Simulation summary

In$_4$BiSb$_2$Se (space group #121) | r2SCAN | E$_{form}$: -0.22 eV atom⁻¹
AlInGaBSbAs$_3$ (space group #6) | HSE06 | E$_{form}$: -0.18 eV atom⁻¹
ZrNb$_2$N (space group #129) | r2SCAN+SOC | E$_{form}$: -0.93 eV atom⁻¹
BaSrAlGa$_3$O$_8$ (space group #143) | PBEsol | E$_{form}$: -2.48 eV atom⁻¹
CaCdSi (space group #194) | vdW-DF3-opt2 | E$_{form}$: -0.37 eV atom⁻¹
KPS2 (space group P-3m1) | r2SCAN | E$_{form}$: -0.43 eV atom⁻¹
Sn$_4$SeTe$_3$ (space group #123) | r2SCAN | E$_{form}$: -0.28 eV atom⁻¹
Ba$_2$AlTaO$_6$ (barium aluminum tantalate) (space group #123) | LDA (remark: doubtful: it includes the strain energy of another functional's geometry) | E$_{form}$: -3.60 eV atom⁻¹
Hf$_2$Zr$_2$Se$_3$S$_2$Te$_3$ (space group #6) | LDA | E$_{form}$: -1.29 eV atom⁻¹
V$_2$Ir$_3$Ga (space group #123) | vdW-DF2 | E$_{form}$: -0.42 eV atom⁻¹
K2AgAs (space group Cmcm) | r2SCAN+SOC | E$_{form}$: -0.50 eV atom⁻¹
BiSeCl (bismuth selenochloride) (space group #160) | PBEsol+D3(BJ) | E$_{form}$: -0.69 eV atom⁻¹
Au$_2$InSnSb$_2$ (space group #160) | LDA (remark: doubtful: it includes the strain energy of another functional's geometry) | E$_{form}$: -0.08 eV atom⁻¹
Ga$_6$P$_3$Sb$_2$As (space group #8) | r2SCAN+rVV10 | E$_{form}$: -0.34 eV atom⁻¹
In$_3$AlP$_2$Sb$_2$ (space group #156) | WC (remark: doubtful: it includes the strain energy of another functional's geometry) | E$_{form}$: -0.13 eV atom⁻¹
NiPdIn$_4$ (space group #123) | LAK | E$_{form}$: -0.27 eV atom⁻¹
AcTlSe$_2$ (space group #166) | PBEsol | E$_{form}$: -1.37 eV atom⁻¹
ScGa$_4$AlN$_6$ (space group #156) | r2SCAN | E$_{form}$: -0.98 eV atom⁻¹
PtO2F2 (space group P-1) | r2SCAN+rVV10 | E$_{form}$: -0.81 eV atom⁻¹
Ti$_2$Pt$_2$S$_6$TeSe (space group #8) | HSE06+D3(BJ) | E$_{form}$: -0.95 eV atom⁻¹
BeMg3Se4 (space group R3m) | PET-OMat-S (machine-learned potential) | E$_{form}$: -1.07 eV atom⁻¹
AlB$_3$N$_3$P (space group #160) | LDA | E$_{form}$: -0.89 eV atom⁻¹
Sr$_2$ZnAl$_3$ (space group #8) | mBEEF (remark: doubtful: it includes the strain energy of another functional's geometry) | E$_{form}$: -0.29 eV atom⁻¹
MoVC$_2$ (space group #194) | RPA@r2SCAN | E$_{form}$: -0.19 eV atom⁻¹
Ba$_3$SiSeS$_3$O (space group #160) | LDA | E$_{form}$: -2.13 eV atom⁻¹
Al$_6$NP$_5$ (space group #25) | r2SCAN | E$_{form}$: -0.76 eV atom⁻¹
Al$_3$NP$_2$ (space group #156) | LDA (remark: doubtful: it includes the strain energy of another functional's geometry) | E$_{form}$: -0.69 eV atom⁻¹
CdAs2 (space group P43212) | LDA | E$_{form}$: -0.02 eV atom⁻¹ [lab value: CdAs2 (I4122): formation enthalpy -4.2 kcal/mol (298 K)]
MgCd$_6$Se$_6$Te (space group #160) | r2SCAN+rVV10 (remark: doubtful: it includes the strain energy of another functional's geometry) | E$_{form}$: -0.76 eV atom⁻¹
K$_4$SeS$_3$ (space group #156) | PET-OMAD-S (machine-learned potential) | E$_{form}$: -0.94 eV atom⁻¹
InGa$_3$Sb$_2$As$_2$ (space group #38) | PBEsol | E$_{form}$: -0.15 eV atom⁻¹
CaSn$_2$S$_3$ (space group #139) | PBEsol | E$_{form}$: -1.03 eV atom⁻¹